Within r²SCAN+rVV10 with HSE06 band edges, the Y (0001)/ML ZrSe2 contact (remark: the sheet didn't stay whole; this method failed a lab check: a barrier's change between two contacts, against spectra) is found to have a Φ_Bn of 0.252 eV and a Φ_Bp of 0.791 eV.
Mg (0001) on top of orthorhombic perovskite-structured SrHfO3 (001) was studied in r²SCAN+rVV10 with HSE06 band edges, where its Φ_Bn equals 1.05 eV.
Fm-3m TiN(100) on F-43m VFeSb(100) was studied in r²SCAN+rVV10 with HSE06 band edges (remark: this method failed a lab check: a barrier's change between two metals on one substrate), where its Φ_Bn equals 0.722 eV and its Φ_Bp equals 0.722 eV.
Within r²SCAN+rVV10 with HSE06 band edges, the I4/mcm Ta2Ni (110)/P63/mmc Na3P (10-10) interface (remark: this method failed a lab check: a barrier's change between two metals on one substrate) is found to have a Φ_Bn of -0.472 eV and a Φ_Bp of 1.63 eV.